First-principles data

[HSE06] KScCr2O8 [#164]: theoretical E_gap = 3.70 eV
[r²SCAN+rVV10] Bi2Sn5S8 [P-3m1]: theoretical E_gap = 0.00 eV